DFT results

Formula	Space group	Case	Functional	Remark	Result
vacancy of W beside an adatom of H in free-standing monolayer 2H-WSe₂	-	-	r2SCAN+rVV10	a lower bound, as the guest's own compounds aren't counted; not checked against measurements	formation energy at q = 0 under tungsten-rich conditions with H₂ gas as the hydrogen source 5.23 eV; formation energy at q = 0 under selenium-rich conditions with H₂ gas as the hydrogen source 3.61 eV
amorphous SiO₂ with 4.1 OH per 100 Å² of surface	-	(cyclopentadienyl)indium adsorbed on a full inhibitor layer of (dimethylamino)trimethylsilane (bound by SiMe3(NMe2) + H* → SiC3H9* + C2H7N; 2.8 per nm²), 1.45 nm² supercell, gas pressure 10 Pa	transition-state theory on ωB97M-V//r2SCAN+rVV10	not checked against measurements; one patch of a glass that a learned potential made; the slab has a lower form; with estimated vibrations	log10 of the equilibrium fractional coverage by the intact molecule at 250 °C, ignoring reactions -8.0
Y-substituted Al₀.₇₅Sc₀.₂₅N in the layered hexagonal phase, kept flat, with Y at 16.7% cation-site occupancy	-	in-plane lattice fixed to that of wurtzite (0001) at +3% biaxial strain, one Al₂₈Sc₁₂Y₈N₄₈ special quasirandom structure	DFT (LDA)	not checked against measurements	energy relative to the wz film 60.7 meV per formula unit
the aqueous equilibrium [MoO2(OH)2(H2O)] + HF ⇌ [MoO2F(OH)(H2O)2]	-	-	r2SCAN-D4/SMD//B3LYP-D4 with no outer waters	not checked against measurements, and ωB97M-V/SMD's mean absolute error on binding constants is 8.1 log units	log K at 25 °C 6.4
amorphous In-Ga-Zn oxide (In:Ga:Zn = 5:1:3)	-	96 O atoms, defect-free, quenched sample 1	LAK on r2SCAN geometries	such values missed their lab check; a learned potential made the glass	mean absolute ¹⁷O quadrupolar coupling constant C_Q over all sites 2.62 MHz; ¹⁷O QCC C_Q (mean magnitude over the 23 oxygen atoms coordinated to 3 metal centers) 3.85 MHz; ¹⁷O QCC C_Q (mean magnitude over the 73 oxygen atoms coordinated to 4 metal centers) 2.23 MHz
amorphous In-Zn mixed oxide with a molar In-to-Zn ratio of 2:1	-	In atom (with a share of the trapped electrons; neighbours O at 2.08, 2.13 and 2.13 Å; nearest metal In at 2.71 Å; 3.49 Å from the defect) at interstitial H (charge -1; as a hydroxyl; nearest metals Zn at 2.2 Å, In at 2.6 Å, Zn at 2.9 Å, In at 3.1 Å and In at 3.1 Å)	HSE06 ΔSCF on r2SCAN geometries	not checked against measurements; a learned potential made the glass; the structure isn't a minimum in HSE06; it may ionize in a larger cell; metals trap two of the electrons, and in HSE06 such forms are almost never as stable as charge +1; includes a lasting rearrangement of the glass; without the cell's charged background, about 0.2 eV higher per unit of positive charge	XPS chemical shift ΔE_b of the In 3d level relative to its mean in the defect-free film -0.04 eV
amorphous In-Ga-Zn oxide (In:Ga:Zn = 2:1:1)	-	O atom (bonded to 4 In; 3.06 Å from the defect) at an O vacancy (charge 0; the missing O was bonded to 3 In; nearest metals In at 1.7 Å, In at 1.9 Å, In at 2.3 Å, In at 3.1 Å and Ga at 3.3 Å)	HSE06 on r2SCAN geometries	such values missed their lab check; a learned potential made the glass	¹⁷O quadrupolar coupling constant C_Q 3.07 MHz
Al(CH3CH(CH2)CH3)2Cl adsorbed on Al/Ni-terminated NiAl(110)	-	-	optB88-vdW//rev-vdW-DF2	the same calculation in rev-vdW-DF2 missed its lab check on binding energies	harmonic-oscillator adsorption free energy at 10 Pa, 200 °C -0.25 eV; harmonic-oscillator adsorption free energy at 10 Pa, 300 °C 0.05 eV; harmonic-oscillator adsorption free energy at 10 Pa, 400 °C 0.34 eV
InP	F-43m	in shear on (111) along [1-10], other stresses relaxed	DFT (PBEsol)	not checked against measurements	engineering shear strain at peak shear stress 28 %
diamond (C)	-	Mo interstitial	DD-RSH-CAM	-	nearest-neighbour distance d_NN of Mo (neighbour: C), charge +1 1.82 angstrom; nearest-neighbour distance d_NN of Mo (neighbour: C), charge 0 1.73 angstrom; nearest-neighbour distance d_NN of Mo (neighbour: C), charge -1 1.73 angstrom
gaseous AlMe2Ph	-	name: dimethyl(phenyl)aluminium	binary-encounter-Bethe (BEB) theory on Hartree-Fock orbitals with an ωB97M-V threshold	not checked against measurements	electron-impact TICS at 10 eV 0.368 Å²; electron-impact TICS at 12 eV 1.40 Å²; electron-impact TICS at 15 eV 3.51 Å²; electron-impact TICS at 20 eV 8.34 Å²; electron-impact TICS at 30 eV 15.1 Å²; electron-impact TICS at 50 eV 20.6 Å²
gas-phase ion-pair formation e⁻ + AlMe2(acac) → AlMe(acac)⁺ + CH3⁻ + e⁻	-	acac: acetylacetonato	B2GP-PLYP-D3(BJ)//ωB97X-D3(BJ)	not checked against measurements	0 K thermochemical threshold energy 8.59 eV